First-principles data

A neutral O vacancy in Ra2MgMoO6 (Fm-3m) was studied in DFT-r2SCAN (remark: unsure), where its vacancy-induced change in total magnetic moment equals 0.00 μB.

Within r²SCAN+U, a neutral missing vanadium atom in LiMg4AlV4O10 (P21/m, no. 11) is found to have a vacancy-induced change in total magnetic moment of 1.51 μB.

Within r²SCAN+U, a neutral O vacancy in NaCaMg4Cr4Si5O20(AsO4) (I-4c2) is found to have a vacancy-induced change in total magnetic moment of 0.00 μB.

A neutral O vacancy in Ag24Cd7O32 (I23) was studied in DFT-r2SCAN, where its vacancy-induced change in total magnetic moment equals 0.00 μB.

A neutral N vacancy in La2WMoN6 (R3) was studied in DFT-r2SCAN, where its vacancy-induced change in total magnetic moment equals 0.00 μB.

Within r²SCAN+rVV10, a neutral missing Ag atom in La3AgSb2Te2 (Cc, no. 9) is found to have a vacancy-induced change in total magnetic moment of 0.00 μB.

Within r²SCAN+U, a neutral Mn vacancy in Mg7MnO8 (Fm-3m) is found to have a vacancy-induced change in total magnetic moment of 3 μB.

Within r²SCAN+rVV10, a neutral Se vacancy in Li10Ca2Te3Se4 (P-3m1) is found to have a vacancy-induced change in total magnetic moment of 0.00 μB.